According to N12, Nb_Ti in TiV2MoO6 (R3) (substitution level 1/4) (remark: doubtful) has a total spin moment per cell of 8.999 Bohr magnetons and a maximum site-projected spin moment of 1.533 Bohr magnetons.

According to r2SCAN, Al_Fe in CoFe (P-6m2) (substitution level 1/18) (remark: doubtful) has a total spin moment per cell of 79.12 Bohr magnetons.

According to r²SCAN+D3(BJ), a neutral Ca vacancy in CaOBr (C2/m) (24-atom cell) has a total spin moment per cell of 2 Bohr magnetons and a maximum site-projected spin moment of 0.282 Bohr magnetons.

According to AM05, N_O in sodalite-type ZnO (substitution level 1/12) has a total spin moment per cell of 0.983 Bohr magnetons and a maximum site-projected spin moment of 0.405 Bohr magnetons.

At the rVV10 level, a neutral W-on-Te antisite (site 3 of 3) in WMo3Se5Te3 (Pm) (24-atom cell) (remark: doubtful: the moment doesn't fit the electron count, so bands are partly filled on this k-mesh) shows a total spin moment per cell of 0.612 Bohr magnetons and a maximum site-projected spin moment of 0.207 Bohr magnetons.

At the SOGGA level, a neutral H interstitial in SrSc2TiO6 (Pmn21) (40-atom cell) shows a total spin moment per cell of 1 Bohr magnetons and a maximum site-projected spin moment of 0.649 Bohr magnetons.

According to LDA, Nb_Si in quartz (SiO2) (P3221) (substitution level 1/9) has a total spin moment per cell of 1 Bohr magnetons.

At the AM05 level, V_Ga[0] (site 2 of 3) in Ga3Al2N2P3 (Cm) (simulation box of 30 atoms) (remark: doubtful) shows a total spin moment per cell of 0.301 Bohr magnetons and a maximum site-projected spin moment of 0.061 Bohr magnetons.

According to r²SCAN+rVV10, Mn_Co in CoSnF6 (R-3) (substitution level 1/4) has a total spin moment per cell of 14 Bohr magnetons and a maximum site-projected spin moment of 4.411 Bohr magnetons.

At the r2SCAN level, Ag substituting for Zn in Sr2ZnTeO6 (C2/m) (1 in 4) shows a total spin moment per cell of 1 Bohr magnetons and a maximum site-projected spin moment of 0.482 Bohr magnetons.

According to mBJ, N_O (site 3 of 3) in MgLa2HfO6 (P21/c) (dopant: N, 8.33%) has a total spin moment per cell of 1 Bohr magnetons and a maximum site-projected spin moment of 0.549 Bohr magnetons.

According to r2SCAN, V_Ge[0] (next to 3 Te) in Ge2Bi2STe4 (R3m) (simulation box of 36 atoms) (remark: doubtful) has a total spin moment per cell of 0.029 Bohr magnetons.

At the HSE06+D3(BJ) level, Sb substituting for Nb (site 2 of 2) in SnNb2MoS8 (P3m1) (1 in 6) (remark: doubtful) shows a total spin moment per cell of 3.859 Bohr magnetons.

At the PBEsol level, Ti substituting for V (5-fold site) in Ba2V2O7 (P-1) (1 in 8) shows a total spin moment per cell of 1 Bohr magnetons.

At the PBEsol+U level, Sr_V in t-LaVO4 (substitution level 1/6) shows a total spin moment per cell of 3 Bohr magnetons and a maximum site-projected spin moment of 0.822 Bohr magnetons.

At the r²SCAN+D3(BJ)-ATM level, V_S[0] (5-fold site) in Ba6ZrS8 (Fm-3m) (simulation box of 30 atoms) (remark: doubtful: the moment doesn't fit the electron count, so bands are partly filled on this k-mesh) shows a total spin moment per cell of 1.38 Bohr magnetons and a maximum site-projected spin moment of 0.137 Bohr magnetons.